vacancy-ordered double perovskite Rb2TiCl6 by r2SCAN+rVV10 (remark: without LO-TO splitting) -> highest optical phonon frequency at Γ 333 cm^-1
Cu2InAlSeS3 (space group P1) by r²SCAN (remark: signs depend on the cell's orientation) -> 23 component of the linear electro-optic tensor r 1.59 pm/V, 42 component of the linear electro-optic tensor r 1.51 pm/V, 41 component of the linear electro-optic tensor r -1.27 pm/V, 52 component of the linear electro-optic tensor r -1.25 pm/V, 63 component of the linear electro-optic tensor r -1.22 pm/V, 22 component of the linear electro-optic tensor r 0.93 pm/V
Fe1 H2 O7 P2 (space group C2/c, no. 15) by r2SCAN+U -> √⟨u_a²⟩ of P at 298 K 0.077 Å, rms displacement of P along the b axis at 298 K 0.073 Å, P c-axis RMS displacement at 298 K 0.083 Å, √⟨u_a²⟩ of O at 298 K 0.108 Å, rms displacement of O along the b axis at 298 K 0.092 Å, O c-axis RMS displacement at 298 K 0.111 Å
Eu1 Ir1 Si3 (space group I4mm, no. 107) by r²SCAN -> average Eu vibrational frequency ωav 104 cm^-1, average Ir vibrational frequency ωav 141 cm^-1, average Si vibrational frequency ωav 275 cm^-1
La5 N1 O2 S4 (space group C2/m, no. 12), electron transport by r2SCAN + spin-orbit coupling -> Seebeck coefficient at 900 K and a carrier concentration of 1e+18 cm⁻³ -684 uV/K, Seebeck coefficient at 900 K and a carrier concentration of 1e+19 cm⁻³ -486 uV/K, Seebeck coefficient at 900 K and a carrier concentration of 1e+20 cm⁻³ -290 uV/K, Seebeck coefficient at 900 K and a carrier concentration of 1e+21 cm⁻³ -106 uV/K
InAlN2 (space group Pmc21) by r²SCAN -> slope of Eg(T) at T = 300 K -0.34 meV/K, zero-point renormalization of the band gap -227 meV, Eg(300 K) − Eg(static lattice) -280 meV, change in band gap from 0 to 300 K -53 meV, orientationally averaged clamped-ion permittivity 5.50
ordered Mg0.25Hg0.25Cd0.5S (space group I-42m, no. 121), at 300 kelvin by r2SCAN+rVV10 -> size of cubic forces relative to harmonic forces in per cent for classical thermal motion 24, percentage contribution of four-phonon processes to the scattering of heat-carrying phonons 34, tunnelling contribution as a percentage of thermal conductivity 5
Ag1 F12 Rh2 (space group P-1, no. 2) by r2SCAN+rVV10 -> dNN(Rh–F) 1.81 Å, dNN(Ag–F) 2.14 Å
rock salt ZnO by r²SCAN -> one-dimensional rms displacement of Zn atoms at 0 K 0.041 Å, one-dimensional rms displacement of O atoms at 0 K 0.057 Å
Ag2 Cd1 S4 Si1 (space group I-42m, no. 121), holes in the valence band by r2SCAN + spin-orbit coupling -> Seebeck coefficient at 900 K and a carrier concentration of 1e+18 cm⁻³ 735 uV/K, Seebeck coefficient at 900 K and a carrier concentration of 1e+19 cm⁻³ 538 uV/K, Seebeck coefficient at 900 K and a carrier concentration of 1e+20 cm⁻³ 342 uV/K, Seebeck coefficient at 900 K and a carrier concentration of 1e+21 cm⁻³ 162 uV/K
As4 Be1 Cd1 Sn2 (space group I-4, no. 82), at 600 kelvin by r2SCAN+rVV10 -> κL,a 5.5 W m⁻¹ K⁻¹, b-axis lattice thermal conductivity 5.5 W m⁻¹ K⁻¹, LTC along the c-axis 4.6 W m⁻¹ K⁻¹
Au4 Cd1 K2 S4 (space group Ibam, no. 72) by r²SCAN -> highest polar LO phonon frequency 359 cm^-1
C2 Cs2 K1 O6 (space group C2/m, no. 12) by r²SCAN (remark: may be too low, without LO-TO splitting) -> phonon cut-off frequency ν_max 1373 cm^-1
Ba2SnBiAs (space group P21/m), at 300 K by r2SCAN+rVV10 (remark: metallic, and in good metals electrons carry most of the heat; the lattice part leaves out scattering by electrons, so may be too high) -> lattice thermal conductivity κL 0.53 W m⁻¹ K⁻¹, monoisotopic lattice thermal conductivity 0.54 W m⁻¹ K⁻¹, phonon thermal conductivity for a grain size of 100 nm 0.45 W m⁻¹ K⁻¹, lattice thermal diffusivity 0.52 mm²/s, constant-volume volumetric heat capacity ρc_v 1.03 MJ/(m³ K), anharmonic phonon linewidth as a percentage of phonon frequency (weighted by heat capacity) 4.8
NiTiO3 (space group R3c), at 600 K by r2SCAN+U -> size of cubic forces relative to harmonic forces in per cent for classical thermal motion 22, percentage contribution of four-phonon processes to the scattering of heat-carrying phonons 8, tunnelling contribution as a percentage of thermal conductivity 11
Ag2 P2 Si1 (space group I-42d, no. 122), holes in the valence band by HSE06 + spin-orbit coupling -> Seebeck coefficient at 600 K and a carrier concentration of 1e+18 cm⁻³ 425 uV/K, Seebeck coefficient at 600 K and a carrier concentration of 1e+19 cm⁻³ 237 uV/K, Seebeck coefficient at 600 K and a carrier concentration of 1e+20 cm⁻³ 97 uV/K